{"compound": "SiH2(SiH3)-H + F⁻ (aqueous Si-H cleavage, Si cluster model)", "system": "3 further explicit waters, etchant at 1 mol/L, associative path", "method": "r2SCAN-D4/SMD//B3LYP-D4", "remark": "this method missed its lab check", "ΔG‡ at 25 °C (maximum rise in G from the reactants or any prior minimum) [kJ mol⁻¹]": 96.3, "base-10 logarithm of the per-bond Eyring rate in s⁻¹ at 25 °C and an etchant concentration of 1 mol L⁻¹": -4.1}
{"compound": "Si–Si bond cleavage by water in the Si cluster model Si(SiH3)2(OH)-SiH3 in the aqueous phase", "system": "2 further explicit waters, in pure water, direct path with no adduct", "method": "r2SCAN-D4/SMD//B3LYP-D4", "remark": "this method missed its lab check", "ΔG‡ at 25 °C (maximum rise in G from the reactants or any prior minimum) [kJ mol⁻¹]": 111.7, "decadic logarithm of the Eyring–Polanyi rate per bond in s⁻¹ at 25 °C in neat water": -6.8}
{"compound": "the aqueous cleavage of the Hf-N bond of Hf(NH2)3-NHHf(NH2)3 (a cluster model of a nitrogen-rich nitride of Hf) by HF with H3O⁺", "system": "3 further explicit waters, etchant at 1 mol/L, its parts already together, a path on which the metal first binds the new group", "method": "LC-ωPBE-D3(BJ)/SMD//B3LYP-D4", "remark": "this method missed its lab check; the metal has fewer neighbors than in many solids, so may react far more easily than its film; the metal may hold too few waters; ωB97M-V's barriers on metals are below measured ones; forms with a further bridge, which can be much lower, were left out", "ΔG‡ at 25 °C (maximum rise in G from the reactants or any prior minimum) [kJ mol⁻¹]": 46.6, "log10 of the per-bond transition state theory rate in s⁻¹ at 25 °C with 1 M preformed etchant complex": 4.6}
{"compound": "NH3-induced cleavage of the Si–H bond in a Si(OSiH3)3-H cluster representing native silicon oxide in water", "system": "3 further explicit waters, etchant at 1 mol/L, an alternative to the lowest path found, associative path", "method": "LC-ωPBE-D3(BJ)/SMD//B3LYP-D4", "remark": "this method missed its lab check", "ΔG‡ at 25 °C (maximum rise in G from the reactants or any prior minimum) [kJ mol⁻¹]": 133.2}
{"compound": "rupture of the B–O bond of B(OH)2-OSi(OH)3 (a molecular model of borosilicate glass) by the H2PO4⁻ anion in water", "system": "3 further explicit waters, etchant at 1 mol/L, an alternative to the lowest path found, associative path", "method": "ωB97M-V/SMD//B3LYP-D4", "remark": "this method missed its lab check", "ΔG‡ at 25 °C (maximum rise in G from the reactants or any prior minimum) [kJ mol⁻¹]": 43.1}
{"compound": "aqueous cleavage of the Si-O bond of Si(CH2Cl)(OH)2-OSiH3 (a cluster model of a low-k film or a silane's monolayer) by water", "system": "3 further explicit waters, in pure water, associative path", "method": "ωB97M-V/C-PCM//B3LYP-D4", "remark": "this method missed its lab check", "ΔG‡ at 25 °C (maximum rise in G from the reactants or any prior minimum) [kJ mol⁻¹]": 97.2, "decadic logarithm of the Eyring–Polanyi rate per bond in s⁻¹ at 25 °C in neat water": -4.2}
{"compound": "GeH2(OH)-GeH3 + F⁻ reaction in water (Ge-Ge cleavage, Ge cluster model)", "system": "3 further explicit waters, etchant at 1 mol/L, an alternative to the lowest path found, associative path", "method": "ωB97M-V/SMD//B3LYP-D4", "remark": "this method missed its lab check; rough, as a constrained structure stands in for a saddle; ωB97M-V's barriers for Ge and SiGe are far above those from measured etch rates", "ΔG‡ at 25 °C (maximum rise in G from the reactants or any prior minimum) [kJ mol⁻¹]": 127.3}
{"compound": "the aqueous cleavage of the Si-Br bond of Si(SiH3)3-Br (a cluster model of silicon after a halogen's etch) by water (helped by NH4⁺)", "system": "3 further explicit waters, etchant at 1 mol/L, associative path", "method": "ωB97M-V/C-PCM//B3LYP-D4", "remark": "this method missed its lab check", "ΔG‡ at 25 °C (maximum rise in G from the reactants or any prior minimum) [kJ mol⁻¹]": 40.8, "base-10 logarithm of the per-bond Eyring rate in s⁻¹ at 25 °C and an etchant concentration of 1 mol L⁻¹": 5.6}
{"compound": "the aqueous cleavage of the Si-Br bond of SiH2(SiH3)-Br (a cluster model of silicon after a halogen's etch) by F⁻", "system": "3 further explicit waters, etchant at 1 mol/L, associative path", "method": "ωB97M-V/SMD//B3LYP-D4", "remark": "this method missed its lab check; rough, as its top isn't a saddle", "ΔG‡ at 25 °C (maximum rise in G from the reactants or any prior minimum) [kJ mol⁻¹]": 30.7, "base-10 logarithm of the per-bond Eyring rate in s⁻¹ at 25 °C and an etchant concentration of 1 mol L⁻¹": 7.4, "dilute-limit log k at 25 °C (k = second-order Eyring rate constant per bond in M⁻¹ s⁻¹)": 7.4}
{"compound": "the aqueous cleavage of the Hf-O bond of Hf(OH)3-OTi(OH)3 (a cluster model of doped or mixed HfO2) by HF", "system": "3 further explicit waters, etchant at 1 mol/L, a path on which the metal first binds the new group", "method": "r2SCAN-D4/SMD//B3LYP-D4", "remark": "this method missed its lab check; the metal has fewer neighbors than in many solids, so may react far more easily than its film; the metal may hold too few waters; ωB97M-V's barriers on metals are below measured ones; forms with a further bridge, which can be much lower, were left out", "ΔG‡ at 25 °C (maximum rise in G from the reactants or any prior minimum) [kJ mol⁻¹]": 64.1, "base-10 logarithm of the per-bond Eyring rate in s⁻¹ at 25 °C and an etchant concentration of 1 mol L⁻¹": 1.6}
{"compound": "cleavage of the Si–N bond of the silicon nitride cluster model Si(OH)3-NHSiF3 by HF in aqueous solution", "system": "3 further explicit waters, etchant at 1 mol/L, associative path", "method": "PBE0-D3(BJ)/SMD//B3LYP-D4", "remark": "this method missed its lab check; ωB97M-V's Si-N barriers are far below those from measured etch rates", "ΔG‡ at 25 °C (maximum rise in G from the reactants or any prior minimum) [kJ mol⁻¹]": 58.4, "base-10 logarithm of the per-bond Eyring rate in s⁻¹ at 25 °C and an etchant concentration of 1 mol L⁻¹": 2.6}
{"compound": "rupture of the Si–N linkage upon HF2⁻ attack on Si(NH2)3–NHSi(NH2)3 (a molecular model of silicon nitride) in aqueous media", "system": "3 further explicit waters, etchant at 1 mol/L, associative path", "method": "r2SCAN-D4/SMD//B3LYP-D4", "remark": "this method missed its lab check; probably overstates the barrier, as another protonated group would leave first; ωB97M-V's Si-N barriers are far below those from measured etch rates", "ΔG‡ at 25 °C (maximum rise in G from the reactants or any prior minimum) [kJ mol⁻¹]": 47.9, "base-10 logarithm of the per-bond Eyring rate in s⁻¹ at 25 °C and an etchant concentration of 1 mol L⁻¹": 4.4}
{"compound": "F⁻-mediated Ge–Ge scission of GeH(SiH3)2-GeH3 (a cluster representing SiGe) in aqueous medium", "system": "3 further explicit waters, etchant at 1 mol/L, direct path with no adduct", "method": "r2SCAN-D4/SMD//B3LYP-D4", "remark": "this method missed its lab check; ωB97M-V's barriers for Ge and SiGe are far above those from measured etch rates", "ΔG‡ at 25 °C (maximum rise in G from the reactants or any prior minimum) [kJ mol⁻¹]": 155.1, "base-10 logarithm of the per-bond Eyring rate in s⁻¹ at 25 °C and an etchant concentration of 1 mol L⁻¹": -14.4}
{"compound": "the aqueous cleavage of the Si-C bond of SiF3-CH3 (a cluster model of a low-k organosilicate) by F⁻", "system": "3 further explicit waters, etchant at 1 mol/L, an alternative to the lowest path found, associative path", "method": "ωB97M-V/SMD//B3LYP-D4", "remark": "this method missed its lab check; rough, as a constrained structure stands in for a saddle", "ΔG‡ at 25 °C (maximum rise in G from the reactants or any prior minimum) [kJ mol⁻¹]": 127.9}
{"compound": "OH⁻ attack on a GeH2(OH)-SiH3 cluster representing SiGe with Ge–Si bond rupture in aqueous medium", "system": "3 further explicit waters, etchant at 1 mol/L, associative path", "method": "LC-ωPBE-D3(BJ)/SMD//B3LYP-D4", "remark": "this method missed its lab check; ωB97M-V's barriers for Ge and SiGe are far above those from measured etch rates", "ΔG‡ at 25 °C (maximum rise in G from the reactants or any prior minimum) [kJ mol⁻¹]": 105.4, "base-10 logarithm of the per-bond Eyring rate in s⁻¹ at 25 °C and an etchant concentration of 1 mol L⁻¹": -5.7}
{"compound": "P–O bond cleavage in PO(OH)2-OSi(OH)3 (phosphosilicate glass model cluster) via acidic hydrolysis with aqueous H3O⁺", "system": "3 further explicit waters, etchant at 1 mol/L, associative path", "method": "r2SCAN-D4/SMD//B3LYP-D4", "remark": "this method missed its lab check; probably too high, as the hydronium must stay beside the bond", "ΔG‡ at 25 °C (maximum rise in G from the reactants or any prior minimum) [kJ mol⁻¹]": 111.5, "base-10 logarithm of the per-bond Eyring rate in s⁻¹ at 25 °C and an etchant concentration of 1 mol L⁻¹": -6.7}
{"compound": "the aqueous cleavage of the Ge-F bond of Ge(OH)3-F by acid hydrolysis with H3O⁺", "system": "3 further explicit waters, etchant at 1 mol/L, an alternative to the lowest path found, associative path", "method": "ωB97M-V/SMD//B3LYP-D4", "remark": "this method missed its lab check; probably too high, as the hydronium must stay beside the bond", "ΔG‡ at 25 °C (maximum rise in G from the reactants or any prior minimum) [kJ mol⁻¹]": 72.9}
{"compound": "aqueous Si–N bond cleavage by HF and H3O⁺ at a Si(NH2)-NH corner site of the Si4(NH)6 cage model of silicon nitride (other corners H-terminated)", "system": "3 further explicit waters, etchant at 1 mol/L, its parts already together, an alternative to the lowest path found, associative path", "method": "ωB97M-V/C-PCM//B3LYP-D4", "remark": "this method missed its lab check; ωB97M-V's Si-N barriers are far below those from measured etch rates", "ΔG‡ at 25 °C (maximum rise in G from the reactants or any prior minimum) [kJ mol⁻¹]": 29.7}
{"compound": "the aqueous cleavage of the Si-N bond of SiF3-N(SiH3)2 (a cluster model of silicon nitride) by OH⁻", "system": "3 further explicit waters, etchant at 1 mol/L, associative path", "method": "DLPNO-CCSD(T)/CBS//B3LYP-D4 plus ωB97M-V/SMD solvation", "remark": "this method missed its lab check; ωB97M-V's Si-N barriers are far below those from measured etch rates", "ΔG‡ at 25 °C (maximum rise in G from the reactants or any prior minimum) [kJ mol⁻¹]": 93.8, "base-10 logarithm of the per-bond Eyring rate in s⁻¹ at 25 °C and an etchant concentration of 1 mol L⁻¹": -3.6}
{"compound": "rupture of the Si–N linkage upon OH⁻ attack on Si(NH2)2(OH)–N(SiH3)2 (a molecular model of silicon nitride) in aqueous media", "system": "3 further explicit waters, etchant at 1 mol/L, an alternative to the lowest path found, associative path", "method": "ωB97M-V/SMD//B3LYP-D4", "remark": "this method missed its lab check; ωB97M-V's Si-N barriers are far below those from measured etch rates", "ΔG‡ at 25 °C (maximum rise in G from the reactants or any prior minimum) [kJ mol⁻¹]": 61.8}
{"compound": "HF-mediated Si–N bond scission in aqueous solution at a SiH-NH vertex of the Si4(NH)6 cage (silicon nitride cluster model, H on the other vertices)", "system": "3 further explicit waters, etchant at 1 mol/L, an alternative to the lowest path found, direct path with no adduct", "method": "ωB97M-V/SMD//B3LYP-D4", "remark": "this method missed its lab check; the vibrations don't confirm a saddle; ωB97M-V's Si-N barriers are far below those from measured etch rates", "ΔG‡ at 25 °C (maximum rise in G from the reactants or any prior minimum) [kJ mol⁻¹]": 22.6}
{"compound": "aqueous cleavage of the Si-O bond of Si(OH)2(O⁻)-OSiH3 (a cluster model of SiO2 in an alkali) by HF with H3O⁺", "system": "3 further explicit waters, etchant at 1 mol/L, its parts already together, associative path", "method": "r2SCAN-D4/SMD//B3LYP-D4", "remark": "this method missed its lab check", "ΔG‡ at 25 °C (maximum rise in G from the reactants or any prior minimum) [kJ mol⁻¹]": 36.0, "log10 of the per-bond transition state theory rate in s⁻¹ at 25 °C with 1 M preformed etchant complex": 6.5}
{"compound": "reaction of H3PO4 with Si(OSiH3)2(OH)–OSiH3 (model compound for SiO2) that cleaves the Si–O linkage in aqueous solution", "system": "3 further explicit waters, etchant at 1 mol/L, associative path", "method": "ωB97M-V/C-PCM//B3LYP-D4", "remark": "this method missed its lab check", "ΔG‡ at 25 °C (maximum rise in G from the reactants or any prior minimum) [kJ mol⁻¹]": 75.4, "base-10 logarithm of the per-bond Eyring rate in s⁻¹ at 25 °C and an etchant concentration of 1 mol L⁻¹": -0.4}
{"compound": "aqueous-phase scission of the germanium–silicon bond in Ge(SiH3)(OH)2-SiH3 (a molecular model for SiGe) by the F⁻ ion", "system": "3 further explicit waters, etchant at 1 mol/L, associative path", "method": "LC-ωPBE-D3(BJ)/SMD//B3LYP-D4", "remark": "this method missed its lab check; ωB97M-V's barriers for Ge and SiGe are far above those from measured etch rates", "ΔG‡ at 25 °C (maximum rise in G from the reactants or any prior minimum) [kJ mol⁻¹]": 141.6, "base-10 logarithm of the per-bond Eyring rate in s⁻¹ at 25 °C and an etchant concentration of 1 mol L⁻¹": -12.0}